Calculated properties

1. amorphous SiO2 with 4.1 OH per nm², reaction O-H* + MoO2Cl2 → O-MoO2Cl* + HCl at a full inhibitor layer of 2,2,6,6-tetramethyl-3,5-heptanedione (enol) (bound by Hthd + OH* → C11H19O2* + H2O; 1.4 per nm²), 1.45 nm² cell, gas at 10 Pa: transition-state theory on r2SCAN+rVV10 (remark: not checked against measurements; one patch of a glass that a learned potential made; the reference layer relaxed to a lower form; the slab has a lower form; with estimated vibrations) Arrhenius activation energy of the surface reaction starting from the adsorbed state at 400 °C 0.81 eV, log10 of the prefactor of the reaction from the adsorbed state in s⁻¹ at 400 °C 13.2, base-10 logarithm of the unimolecular rate constant from the adsorbed state in s⁻¹ at 400 °C 7.2, log10 of the rate constant of the reverse reaction in s⁻¹ at 400 °C 10.5, E_a,des of the gaseous product at 400 °C (Arrhenius) 0.34 eV, log10(ν_des / s⁻¹) of the gaseous product at 400 °C 15.3
2. amorphous Si3N4 with 4.3 NH2 and 4.3 NH per nm², reaction [C2H3O2]* + Mo(MeCp)(CO)2(NO) → [C2H3O2]Mo(MeCp)(CO)(NO)* + CO (Mo(MeCp)(CO)2(NO) = dicarbonyl(methylcyclopentadienyl)(nitrosyl)molybdenum) at a full inhibitor layer of acetic acid (bound by AcOH + NH2* → C2H3O2* + NH3; 4.3 per nm²), less one molecule per cell,, 1.16 nm² cell, gas at 10 Pa: transition-state theory on optB88-vdW//r2SCAN+rVV10 (remark: not checked against measurements; its edge-sharing tetrahedra may be unusually reactive; one patch of a glass that a learned potential made; the slab has a lower form; with estimated vibrations) Arrhenius activation energy of the surface reaction starting from the adsorbed state at 250 °C 1.55 eV, base-10 logarithm of the unimolecular rate constant from the adsorbed state in s⁻¹ at 250 °C -1.9, log10 of the rate constant of the reverse reaction in s⁻¹ at 250 °C 8.2, E_a,des of the gaseous product at 250 °C (Arrhenius) 0.28 eV, log10[k_des(product) (s⁻¹)] at 250 °C 11.1, log10 of the reaction probability per impingement at T = 250 °C -11.3
3. pristine W(110), reaction HfCp(OMe)3 → C8H13HfO3* + H* (by C-H scission; HfCp(OMe)3 = (cyclopentadienyl)trimethoxohafnium) at a full inhibitor layer of acetic acid (bound by AcOH → C2H3O2* + ½ H2; 7.4 per nm²), 1.48 nm² supercell, gas pressure 10 Pa: transition-state theory on r2SCAN+rVV10 (remark: not checked against measurements; the inhibitors move aside, over an unknown barrier; with estimated vibrations) Arrhenius activation energy of the surface reaction starting from the adsorbed state at 250 °C 2.61 eV, log10 of the prefactor of the reaction from the adsorbed state in s⁻¹ at 250 °C 7.1, base-10 logarithm of the unimolecular rate constant from the adsorbed state in s⁻¹ at 250 °C -18.0, log10 of the rate constant of the reverse reaction in s⁻¹ at 250 °C 9.0, log10 of the reaction probability per impingement at T = 250 °C -31.9